With PBE0-D3(BJ) on r2SCAN+rVV10 geometries, we obtain for the reaction Si-H + NH3 → Si-NH2 + H2 of one molecule with one Si-H bond in SiN:H (amorphous, H content 20 at.%, model Si<sub>44</sub>N<sub>62</sub>H<sub>26</sub>) (at one 1.48 Å bond selected for a low transition-state energy, attacked Si coordinated by H (1.48 Å) and three N (1.72, 1.73 and 1.75 Å), leaving H by 1 Si) (remark: the glass is a bond-switching model) a calculated Γ-point band gap of the cell before the molecule is introduced of 5.20 eV, a calculated Γ-point band gap of the supercell in the pre-reaction complex of 5.12 eV and a calculated Γ–Γ gap of the periodic cell in the product configuration of 5.18 eV. With PBE0-D3(BJ) on r2SCAN+rVV10 geometries, we obtain for the reaction Ta-O + NH3 → Ta-NH2 + H-O of one molecule with one Ta-O bond in amorphous phase of Ta<sub>2</sub>O<sub>5</sub> (for one representative 2.13 Å Ta–O bond, attacked Ta coordinated by 6 O, leaving O by 3 Ta, at 98° and 147° to the breaking bond) (remark: a learned potential made the glass) a calculated Γ-point band gap of the cell before the molecule is introduced of 5.52 eV and a calculated Γ-point band gap of the supercell in the pre-reaction complex of 5.45 eV. Calculations on the reaction Si-CH3 + NH3 → Si-NH2 + CH4 of one molecule with one Si-CH3 bond in OSG network (SiCOH) of composition Si<sub>30</sub>C<sub>10</sub>O<sub>55</sub>H<sub>30</sub> with a third as many CH3 groups as silicon atoms (for one 1.84 Å Si–C bond selected for low transition-state energy, attacked Si coordinated by 3 O and 1 C, leaving C by 3 H and 1 Si, at 107°, 113° and 114° to the breaking bond) with r2SCAN+rVV10 (remark: the glass is a bond-switching model) yield a calculated Γ-point band gap of the cell before the molecule is introduced of 6.27 eV, a calculated Γ-point band gap of the supercell in the pre-reaction complex of 4.68 eV, a calculated E<sub>g</sub>(Γ) at the transition state of 4.24 eV and a calculated Γ–Γ gap of the periodic cell in the product configuration of 5.08 eV. With r2SCAN+rVV10, we obtain for the reaction Si-Si + HCl → Si-Cl + H-Si of one molecule with one Si-Si bond in amorphous hydrogenated silicon carbide (a-SiC:H) containing 42 at.% hydrogen (Si<sub>40</sub>C<sub>44</sub>H<sub>60</sub> model) (at a representative 2.4 Å Si–Si bond, attacked Si coordinated by 1 H, 1 C and 2 Si, leaving Si by 3 C and 1 Si at 89°, 111° and 119° to the bond) (remark: the glass is a bond-switching model; the highest of 2 saddles) a calculated E<sub>g</sub>(Γ) at the transition state of 2.55 eV. With PBE0-D3(BJ) on r2SCAN+rVV10 geometries, we obtain for the reaction Si-F + H2O → Si-OH + HF of one molecule with one Si-F bond in fluorinated silicate glass (SiOF) containing 7 at.% F (Si<sub>36</sub>F<sub>8</sub>O<sub>68</sub> cell) (single 1.58 Å bond chosen as typical, d(Si–F) = 1.58 Å and d(Si–O) = 1.60, 1.62, 1.62 Å at the attacked Si, leaving F coordinated to 1 Si) (remark: the glass is a bond-switching model) a calculated Γ-point band gap of the cell before the molecule is introduced of 8.41 eV, a calculated Γ-point band gap of the supercell in the pre-reaction complex of 7.52 eV, a calculated E<sub>g</sub>(Γ) at the transition state of 8.24 eV and a calculated Γ–Γ gap of the periodic cell in the product configuration of 8.40 eV. With PBE0-D3(BJ) on r2SCAN+rVV10 geometries, we obtain for the reaction Zr-O + NH3 → Zr-NH2 + H-O of one molecule with one Zr-O bond in amorphous ZrO2 (at one 2.18 Å bond picked for a low product, with the attacked Zr bonded to 6 O, and the leaving O to 4 Zr at angles of 100°, 103° and 106° to the bond) (remark: a learned potential made the glass; the attacked bond doesn't fully break) a calculated E<sub>g</sub>(Γ) at the transition state of 6.02 eV and a calculated Γ–Γ gap of the periodic cell in the product configuration of 5.64 eV. Calculations on the reaction Al-O + CH3OH → Al-OCH3 + H-O of one molecule with one Al-O bond in amorphous phase of Al<sub>2</sub>O<sub>3</sub> (one typical site with d(Al–O) = 1.81 Å, CN(attacked Al) = 4 O, CN(leaving O) = 4 Al, ∠Al–O–Al = 105°, 106° and 109° to this bond) with PBE0-D3(BJ) on r2SCAN+rVV10 geometries (remark: a learned potential made the glass) yield a calculated Γ-point band gap of the cell before the molecule is introduced of 6.23 eV, a calculated Γ-point band gap of the supercell in the pre-reaction complex of 6.19 eV and a calculated Γ–Γ gap of the periodic cell in the product configuration of 6.01 eV. With PBE0-D3(BJ) on r2SCAN+rVV10 geometries, we obtain for the reaction Si-O + HBr → Si-Br + H-O of one molecule with one Si-O bond in porous organosilicate glass (SiCOH) with two methyl groups to three Si (modelled as Si27C18O45H54) (at one 1.62 Å bond picked as typical, with the attacked Si bonded to 4 O, and the leaving O to 2 Si at an angle of 141° to the bond) (remark: the glass is a bond-switching model) a calculated Γ-point band gap of the cell before the molecule is introduced of 7.77 eV, a calculated Γ-point band gap of the supercell in the pre-reaction complex of 7.42 eV, a calculated E<sub>g</sub>(Γ) at the transition state of 6.84 eV and a calculated Γ–Γ gap of the periodic cell in the product configuration of 7.37 eV. Calculations on the reaction Si-Si + H2O → Si-OH + H-Si of one molecule with one Si-Si bond in hydrogenated amorphous silicon, with 10% H (modelled as H12Si108) (at one 2.34 Å bond picked as typical, with the attacked Si bonded to 4 Si, and the leaving Si to 4 Si at angles of 106°, 106° and 109° to the bond) with PBE0-D3(BJ) on r2SCAN+rVV10 geometries (remark: a learned potential made the glass) yield a calculated Γ-point band gap of the cell before the molecule is introduced of 2.33 eV, a calculated Γ-point band gap of the supercell in the pre-reaction complex of 2.32 eV and a calculated Γ–Γ gap of the periodic cell in the product configuration of 2.18 eV. Calculations on the reaction Al-O + HF → Al-F + H-O of one molecule with one Al-O bond in amorphous Al2SiO5 (at one 1.72 Å bond picked for a low transition state, with the attacked Al bonded to 4 O, and the leaving O to 1 Si and 1 Al at an angle of 121° to the bond) with PBE0-D3(BJ) on r2SCAN+rVV10 geometries (remark: a learned potential made the glass) yield a calculated Γ-point band gap of the cell before the molecule is introduced of 6.47 eV and a calculated Γ-point band gap of the supercell in the pre-reaction complex of 6.52 eV. Calculations on the reaction Si-O + H2O → Si-OH + H-O of one molecule with one Si-O bond in amorphous Si<sub>36</sub>O<sub>75</sub>H<sub>6</sub> cell representing SiO<sub>2</sub> with one OH per six silicon atoms (for one 1.64 Å Si–O bond chosen for its low-energy transition state, attacked Si coordinated by 4 O, leaving O by 2 Si, Si–O–Si angle 120°) with r2SCAN+rVV10 (remark: the glass is a bond-switching model) yield a calculated Γ-point band gap of the cell before the molecule is introduced of 6.12 eV, a calculated Γ-point band gap of the supercell in the pre-reaction complex of 5.22 eV, a calculated E<sub>g</sub>(Γ) at the transition state of 5.98 eV and a calculated Γ–Γ gap of the periodic cell in the product configuration of 5.98 eV. Calculations on the reaction Si-O + H2O → Si-OH + H-O of one molecule with one Si-O bond in amorphous phase of Hf<sub>2</sub>Si<sub>2</sub>O<sub>5</sub>N<sub>2</sub> (one Si–O bond (1.64 Å) chosen for a low-lying TS, with 3 O and 1 N around the attacked Si, and 1 Si and 2 Hf around the leaving O, whose other bonds lie at 90° and 138° to it) with PBE0-D3(BJ) on r2SCAN+rVV10 geometries (remark: a learned potential made the glass) yield a calculated Γ-point band gap of the cell before the molecule is introduced of 4.96 eV and a calculated Γ-point band gap of the supercell in the pre-reaction complex of 4.99 eV. Calculations on the reaction Al-N + H2O → Al-OH + H-N of one molecule with one Al-N bond in amorphous AlN (at one 1.86 Å bond picked for a low transition state, with the attacked Al bonded to 4 N, and the leaving N to 4 Al at angles of 86°, 107° and 162° to the bond) with PBE0-D3(BJ) on r2SCAN+rVV10 geometries (remark: a learned potential made the glass) yield a calculated Γ-point band gap of the cell before the molecule is introduced of 4.21 eV. Calculations on the reaction Ge-S + HF → Ge-F + H-S of one molecule with one Ge-S bond in amorphous phase of GeS<sub>2</sub> (for one 2.25 Å Ge–S bond chosen for its low-energy transition state, attacked Ge coordinated by 4 S, leaving S by 2 Ge, Ge–S–Ge angle 104°) with PBE0-D3(BJ) on r2SCAN+rVV10 geometries (remark: a learned potential made the glass; the highest of 2 saddles; a higher saddle may lie on the way) yield a calculated E<sub>g</sub>(Γ) at the transition state of 2.16 eV. Calculations on the reaction Si-O + HF → Si-F + H-O of one molecule with one Si-O bond in amorphous Si2N2O (at one 1.64 Å bond picked as typical, with the attacked Si bonded to 1 O and 3 N, and the leaving O to 2 Si at an angle of 122° to the bond) with r2SCAN+rVV10 (remark: a learned potential made the glass; the highest of 2 saddles; the attacked bond doesn't fully break; a higher saddle may lie on the way) yield a calculated E<sub>g</sub>(Γ) at the transition state of 4.01 eV. With r2SCAN+rVV10, we obtain for the reaction Ge-O + HF → Ge-F + H-O of one molecule with one Ge-O bond in amorphous GeO2 (at one 1.76 Å bond picked for a low transition state, with the attacked Ge bonded to 4 O, and the leaving O to 2 Ge at an angle of 110° to the bond) (remark: a learned potential made the glass) a calculated Γ-point band gap of the cell before the molecule is introduced of 3.80 eV and a calculated Γ-point band gap of the supercell in the pre-reaction complex of 3.69 eV.